First-principles data

crystal & system & functional & remark & energy with respect to 0.667 rutile TiO$_2$ + 0.333 rutile SnO$_2$ [meV per formula unit] \\
\hline
rutile TiO$_2$/SnO$_2$ (001) superlattice & 2 and 1 cation planes in turn, stress-free & HSE06 on r²SCAN+rVV10 geometries & not checked against measurements; the rutile cell can't hold a distortion that may lower it & 86.2 \\